First-principles data

scheelite-type BaMoO4 (space group No. 88); r2SCAN meta-GGA; lattice parameter along the a axis: 5.620 Å; cell parameter along the c axis: 12.73 Å; crystallographic density D_x: 4.913 g/cm3; avg. NN distance r_NN: 1.937 Å; minimum nearest-neighbour distance for Mo: 1.776 Å; vs experiment: a = 5.58, c = 12.82 Å (tetragonal), density 4.975 g/cm³ (scheelite)
rhombohedral Zn7S2Te5 (space group No. 160); DFT (PBEsol); single-crystal elastic constant C13: 32.71 GPa; single-crystal elastic constant C33: 104.7 GPa; single-crystal elastic constant C44: 22.28 GPa; Poisson's ratio (Hill): 0.300; speed of sound (longitudinal, polycrystalline): 4.051 km s⁻¹; transverse acoustic velocity v_T in polycrystalline form: 2.166 km s⁻¹
rhombohedral Ga2S3 (space group No. 167); PET-OMAD-S (machine-learned potential); average lattice thermal conductivity at 300 K: 2.850 W/m·K; in-plane (⊥ c) lattice thermal conductivity at 300 K: 2.324 W/m·K; κ_L along the c axis at 300 K: 3.902 W/m·K; direction-averaged lattice contribution to the thermal conductivity at 300 K with every element isotopically pure: 2.861 W/m·K
Sc3AlO (space group Pm-3m); r2SCAN meta-GGA; V/N: 16.8 A^3/atom
orthorhombic ZnGeO3 (space group No. 51); r²SCAN+rVV10; V/N: 11.5 A^3/atom
YB6 (space group Pm-3m); DFT (PBEsol); lattice parameter along the a axis: 4.076 Å; crystallographic density D_x: 3.771 g/cm3; avg. NN distance r_NN: 1.817 Å; vs experiment: a = 4.08 Å (CaB6 type), density 3.72 g/cm³ (288 K)
tetragonal Ba2MgS2I2 (space group No. 139); LAK; average electron effective mass: 0.50 m_0
β-Bi2Ti4O11, (001) biaxial strain, ε = +2%; r2SCAN meta-GGA; frequency of the lowest Γ-point optical mode (negative values denote imaginary frequencies): -70.57 cm⁻¹
trigonal TiSn3C4 (space group No. 156); PET-MAD-S 1.6 (machine-learned potential); V/N: 15.3 A^3/atom
trigonal Na2PbSe2 (space group No. 164); PET-OMAD-S (machine-learned potential); formation enthalpy: -0.81 eV atom⁻¹
monoclinic KNaTl2Cl4 (space group No. 10), lattice fixed to that of KNaTl2Br4; DFT (PBEsol); frequency of the lowest Γ-point optical mode (negative values denote imaginary frequencies): -35.53 cm⁻¹; orientationally averaged electronic relative permittivity ε_r,∞: 3.103; directionally averaged long-wavelength refractive index: 1.762
wurtzite AlN (space group No. 186); rMS-RPBEl; theoretical bandgap energy: 4.59 eV; vs experiment: band gap 6.28 eV (wurtzite, 300 K)